Within rMS-RPBEl, Ce2 Ge1 Ir1 (space group P2_1/m) is found to have a density of electronic states g(E) within roughly 0.2 eV on either side of the Fermi level of 1.714 states/eV per atom, an electron spin polarization in an energy window around E_F of 53.10 % and a largest local spin magnetic moment μ_spin of 0.480 μB.

Within DFT-r2SCAN, Ni2 Pd1 Zr5 (space group P-4m2) is found to have a density of electronic states g(E) within roughly 0.2 eV on either side of the Fermi level of 0.843 states/eV per atom.

Within DFT-PBEsol, Co7 W1 (space group I4/mmm) is found to have a density of electronic states g(E) within roughly 0.2 eV on either side of the Fermi level of 1.104 states/eV per atom, an electron spin polarization in an energy window around E_F of -45.67 % and a largest local spin magnetic moment μ_spin of 1.576 μB.

N2 Sc1 Ti1 (space group P4/mmm) was studied in DFT-PBEsol, where its density of electronic states g(E) within roughly 0.2 eV on either side of the Fermi level equals 0.282 states/eV per atom and its mean Fermi velocity ⟨v_F⟩ equals 6.634 10⁵ m/s.

Fe1 Hf1 In1 Rh1 (space group F-43m) was studied in DFT-r2SCAN, where its density of electronic states g(E) within roughly 0.2 eV on either side of the Fermi level equals 0.198 states/eV per atom, its mean Fermi velocity ⟨v_F⟩ equals 2.487 10⁵ m/s, its G_H equals 102.4 GPa, its E_VRH equals 260.0 GPa, its elastic constant C11 equals 308.1 GPa and its elastic constant C12 equals 127.5 GPa.

Within SCAN, Ti2Sb (space group P63/mmc) is found to have a density of electronic states g(E) within roughly 0.2 eV on either side of the Fermi level of 1.192 states/eV per atom.

Within AM05, Si1 Sn7 (space group Cm) is found to have a density of electronic states g(E) within roughly 0.2 eV on either side of the Fermi level of 0.067 states/eV per atom.

La2 Pd2 Sn1 (space group P4/mbm) was studied in MS-PBEl, where its density of electronic states g(E) within roughly 0.2 eV on either side of the Fermi level equals 0.560 states/eV per atom.

Ca2 Mo2 N1 O5 (space group P4/mmm) was studied in DFT-HSE06, where its density of electronic states g(E) within roughly 0.2 eV on either side of the Fermi level equals 0.182 states/eV per atom.

Within LDA (VWN), D022 NbAl3 (ε_biax = -2% in the (110) plane) is found to have a density of electronic states g(E) within roughly 0.2 eV on either side of the Fermi level of 0.158 states/eV per atom and a mean Fermi velocity ⟨v_F⟩ of 2.872 10⁵ m/s.

Mo1 Si2 W3 (space group Fmm2) was studied in DFT-PBEsol, where its density of electronic states g(E) within roughly 0.2 eV on either side of the Fermi level equals 0.610 states/eV per atom.

Cu3 Fe1 Ti4 (space group P4/mmm) was studied in DFT-r2SCAN (remark: doubtful), where its density of electronic states g(E) within roughly 0.2 eV on either side of the Fermi level equals 0.811 states/eV per atom, its electron spin polarization in an energy window around E_F equals -4.78 % and its largest local spin magnetic moment μ_spin equals 1.692 μB.

half-Heusler TbPtBi was studied in DFT-HSE06, where its density of electronic states g(E) within roughly 0.2 eV on either side of the Fermi level equals 0.014 states/eV per atom and its largest local spin magnetic moment μ_spin equals 5.936 μB.

Cu2 Fe3 Ir3 (space group Cmmm) (ε_biax = -3.6% in the (001) plane) was studied in DFT-r2SCAN, where its density of electronic states g(E) within roughly 0.2 eV on either side of the Fermi level equals 0.657 states/eV per atom, its electron spin polarization in an energy window around E_F equals -15.39 % and its largest local spin magnetic moment μ_spin equals 2.992 μB.

Within AM05, Ca1 Se2 Y1 (space group R-3m) is found to have a density of electronic states g(E) within roughly 0.2 eV on either side of the Fermi level of 0.355 states/eV per atom and a mean Fermi velocity ⟨v_F⟩ of 6.460 10⁵ m/s.

Within vdW-DF2, Co1 Ge1 Rh2 (space group I4/mmm) (in the unit cell of Rh2CoPb) is found to have a density of electronic states g(E) within roughly 0.2 eV on either side of the Fermi level of 1.140 states/eV per atom, a mean Fermi velocity ⟨v_F⟩ of 2.525 10⁵ m/s, an electron spin polarization in an energy window around E_F of -38.44 % and a largest local spin magnetic moment μ_spin of 1.862 μB.

Al2 Rh2 Sn1 (space group P-3m1) (in the unit cell of Rh2In2Sn) was studied in DFT-PBEsol, where its density of electronic states g(E) within roughly 0.2 eV on either side of the Fermi level equals 0.482 states/eV per atom.

Within DFT-PBEsol, CuNi5Mn2 (space group I4/mmm) is found to have a density of electronic states g(E) within roughly 0.2 eV on either side of the Fermi level of 0.994 states/eV per atom, an electron spin polarization in an energy window around E_F of 20.13 % and a largest local spin magnetic moment μ_spin of 3.186 μB.

Within PBEsol+SOC, Al1 Co1 Cu1 (space group P-62m) is found to have a density of electronic states g(E) within roughly 0.2 eV on either side of the Fermi level of 0.676 states/eV per atom, a largest local spin magnetic moment μ_spin of 0.898 μB and a maximum absolute m_orb over all atomic sites of 0.046 μB.

MgLa2CoCu (space group P4/mmm) was studied in mBEEF, where its density of electronic states g(E) within roughly 0.2 eV on either side of the Fermi level equals 0.639 states/eV per atom.

SnTl2GeP4 (space group Fmm2) was studied in DFT-r2SCAN, where its density of electronic states g(E) within roughly 0.2 eV on either side of the Fermi level equals 0.184 states/eV per atom.

Cd2 Co2 Hf1 Ir2 Zr1 (space group P-4m2) (in the unit cell of HfZrIr2Co2In2) was studied in MGGAC, where its density of electronic states g(E) within roughly 0.2 eV on either side of the Fermi level equals 0.244 states/eV per atom.

Ca1 Ge1 Pd3 (space group Imma) (in the unit cell of BaPd3Ge) was studied in r²SCAN+rVV10, where its density of electronic states g(E) within roughly 0.2 eV on either side of the Fermi level equals 0.401 states/eV per atom.

Ba1 Ca1 Zn2 (space group R3m) was studied in DFT-HSE06, where its density of electronic states g(E) within roughly 0.2 eV on either side of the Fermi level equals 0.737 states/eV per atom and its mean Fermi velocity ⟨v_F⟩ equals 3.855 10⁵ m/s.